Formula	Symmetry	Case	Functional	Remark	Workfunction [eV]
(010) copper germanium telluride surface	Imm2, no. 44	12.6 Å thick layer	HSE12s	-	4.82
PtCu4	I4/mmm	(110) surface, 7.7 Å film	DFT-r2SCAN	-	4.93
(110) Ta5W4Ru surface	P4/mmm, no. 123	4.5 Å thick layer	rev-vdW-DF2	-	4.88
CaY2Ru	P4/mmm	(110) surface, 4.8 Å film	DFT-HSE06	-	3.11
(010) Pd4BiAs3 surface	Imm2, no. 44	12.0 Å thick layer	DFT-r2SCAN	-	5.08
(110) MgInSnBi surface	P4mm, no. 99	9.7 Å thick layer	MGGAC	doubtful: the cells may differ in a second way, such as a distortion that only some of them made, so their differences needn't come from the stated change	4.28
(10-10) Sc4Zn3Si surface	R-3m, no. 166	4.0 Å thick layer	DFT-PBEsol	-	3.52
(110) RuCo4Ni3 surface	Pmm2, no. 25	10.1 Å thick layer	DFT-r2SCAN	doubtful	4.94
(10-10) Mg4AuZn3 surface	R-3m, no. 166	5.3 Å thick layer	DFT-PBEsol	-	3.80
RuZnO4	P2/c	(001) surface, 10.0 Å film	DFT-r2SCAN	-	6.24
(10-10) ScZrIn surface	P63/mmc, no. 194	17.3 Å thick layer	r2SCAN+D3(BJ)-ATM	-	3.61
(10-10) Sc3Ru2NiSn3 surface	P-62m, no. 189	12.8 Å thick layer	DFT-r2SCAN	-	3.93
CaCu4Zn4	-	(101) film, slab thickness of about 11 Å, surface indexed in the ordered cell	DFT-PBEsol	-	4.24
(001) TiNb10 surface	C2/m, no. 12	18.5 Å thick layer	DFT-PBEsol	-	3.84
(010) BaAs3 surface	P21/c, no. 14	15.7 Å thick layer	PBEsol+D3(BJ)	-	3.90
(100) HfCoGe surface	Pnma, no. 62	12.8 Å thick layer	DFT-HSE06	-	4.75
Sr6PtBi2	P-62m	(10-10) surface, 7.6 Å film	DFT-r2SCAN	-	2.58
(001) AgCuO2 surface	P21/c, no. 14	12.0 Å thick layer	PBEsol+D3	-	5.64
TaIrZn2	F-43m	(110) surface, 10.9 Å film	WC	-	4.72
RhIn2	Fm-3m	(111) surface, 7.2 Å film	DFT-HSE06	-	4.10
Ti2TaNbO8	Immm	(001) surface, 10.1 Å film	DFT-PBEsol	-	4.20
(100) NbRu5 surface	Cmmm, no. 65	7.6 Å thick layer	DFT-PBEsol	-	4.69
FeCo3Pt	P21/m	(010) surface, 5.4 Å film	DFT-PBEsol	-	4.92
(110) Co7Ge3 surface	C2/m, no. 12	14.3 Å thick layer	DFT-PBEsol	-	4.75
(001) InSn surface	Pmmn, no. 59	6.7 Å thick layer	DFT (LDA)	doubtful	4.51
TiTaSn	-	(001) film, about 7 Å thick, with Pb for the outermost Sn	HISS	-	4.13
Au6AgSn8	R-3	(0001) surface, 12.5 Å film	DFT-HSE06	-	4.18
TiBi2	-	(101) film, thickness: approx. 9 Å	DFT-r2SCAN	-	4.08
(11-20) Mn2IrN surface	P-6m2, no. 187	11.9 Å thick layer	DFT-PBEsol	doubtful	4.50
(10-10) Zr6PdTe2 surface	P-62m, no. 189	6.7 Å thick layer	DFT-r2SCAN	-	3.67
CuZnBi	-	sheet	DFT (LDA)	-	4.32
(100) La3Fe2B2N3 surface	I4/mmm, no. 139	3.6 Å thick layer	DFT-HSE06	-	2.35